Computed values

1. CsAsH2 [No. 8], (010)-oriented surface, 5.9 Å film: SCAN+rVV10 (remark: doubtful: it includes the strain energy of another functional's geometry) surface energy 0.20 J/m²
2. CdSnAsSb [R3m], (11-20) surface, 4.4 Å film: r²SCAN+SOC (remark: doubtful: it includes the strain energy of another functional's geometry) surface energy 0.40 J/m²
3. HfCo2B2 [No. 139], (100)-oriented surface, 3.4 Å film: DFT (r2SCAN) surface energy 3.41 J/m²
4. BaCuSn [P4/nmm], (100) surface, 4.7 Å film: DFT (PBEsol) surface energy 0.66 J/m²
5. In3Te [No. 166], (11-20)-oriented surface, 6.2 Å film: DFT (r2SCAN) surface energy 0.30 J/m²
6. AuAg2S2 [No. 139], (101)-oriented surface, 10.8 Å film: r²SCAN+SOC (remark: doubtful: it includes the strain energy of another functional's geometry) surface energy 0.40 J/m²
7. PdCu4 [No. 12], (010)-oriented surface, 7.3 Å film: DFT (PBEsol) surface energy 1.82 J/m²
8. TiTaMnIr [No. 216], (110)-oriented surface, 8.7 Å film: SevenNet-l3i5 (machine-learned potential) surface energy 1.65 J/m²
9. calcium carbonate-IIIb [No. 2], (001)-oriented surface, 12.4 Å film: hybrid DFT (HSE06) (remark: doubtful: it includes the strain energy of another functional's geometry) surface energy 0.40 J/m²; vs expt.: CaCO3 (R-3c): surface energy 0.23 J/m² (experimental)
10. MgTl2Cl4 [C2/m], (001) surface, 15.1 Å film: DFT (r2SCAN) surface energy 0.12 J/m²
11. Ta5Fe [P4/mmm], (101) surface, 6.0 Å film: r²SCAN+rVV10 (remark: doubtful: it includes the strain energy of another functional's geometry) surface energy 3.27 J/m²
12. Pt3AuSb8 [No. 148], (0001)-oriented surface, 7.5 Å film: r²SCAN+SOC (remark: doubtful: it includes the strain energy of another functional's geometry) surface energy 1.19 J/m²
13. Ag2CuSnSe4 [No. 82], (100)-oriented surface, 14.7 Å film: GAM (remark: doubtful: it includes the strain energy of another functional's geometry) surface energy 0.37 J/m²
14. HfTi2C2N [No. 156], (11-20)-oriented surface, 9.3 Å film: rev-vdW-DF2 (remark: doubtful: it includes the strain energy of another functional's geometry) surface energy 3.71 J/m²
15. Al3BP3As [No. 25], (100)-oriented surface, 9.2 Å film: DFT (PBEsol) surface energy 0.86 J/m²
16. ScPdAu4 [No. 12], (010)-oriented surface, 12.9 Å film: DFT (PBEsol) surface energy 1.38 J/m²
17. AuAlS2 [No. 15], (001)-oriented surface, 11.7 Å film: PET-MAD-S 1.6 (machine-learned potential) surface energy 0.36 J/m²
18. Co2PdNi3 [C2/m], (100) surface, 8.2 Å film: EAM (force field) surface energy 1.70 J/m²
19. InAl3As3Sb [No. 156], (11-20)-oriented surface, 6.2 Å film: DFT (PBEsol) surface energy 0.61 J/m²
20. RuRh2Pd [No. 166], (11-20)-oriented surface, 5.4 Å film: DFT (PBEsol) surface energy 2.77 J/m²
21. Ca2IrZn6 [P-3m1], (0001) surface, 11.9 Å film: MACE-MPA-0 (machine-learned potential) surface energy 0.77 J/m²
22. Hf2TaIr [P4/mmm], (110) surface, 4.6 Å film: DFT (PBEsol) surface energy 1.96 J/m²
23. Zr2ZnN [R-3m], (11-20) surface, 6.5 Å film: HISS+SOC (remark: doubtful: it includes the strain energy of another functional's geometry) surface energy 2.04 J/m²
24. TaPd6Cu5 [Cmmm], (010) surface, 17.6 Å film: r²SCAN+SOC (remark: doubtful: it includes the strain energy of another functional's geometry) surface energy 1.61 J/m²
25. WNi3 [P63/mmc], (0001) surface, 6.3 Å film: MEAM (force field) surface energy 1.79 J/m²
26. Zn6S5Te [No. 5], (100)-oriented surface, 17.4 Å film: DFT (LDA) (remark: doubtful: it includes the strain energy of another functional's geometry) surface energy 0.59 J/m²
27. InGa3AlSb5 [No. 8], (010)-oriented surface, 4.4 Å film: DFT (PBEsol) surface energy 0.46 J/m²
28. Au2In6Sn [No. 164], (10-10)-oriented surface, 4.0 Å film: DFT (r2SCAN) surface energy 0.64 J/m²
29. MoPt3Pd3 [No. 176], (0001)-oriented surface, 9.0 Å film: hybrid DFT (HSE06) (remark: doubtful: it includes the strain energy of another functional's geometry) surface energy 1.76 J/m²
30. Na2CdSiSe4 [No. 82], (100)-oriented surface, 16.7 Å film: PET-MAD-S 1.6 (machine-learned potential) surface energy 0.27 J/m²
31. La2Ni2AsP [P-6m2], (11-20) surface, 8.1 Å film: DFT (r2SCAN) surface energy 1.33 J/m²
32. MnCuGa [No. 187], (11-20)-oriented surface, 8.1 Å film: PET-OMat-S (machine-learned potential) surface energy 1.35 J/m²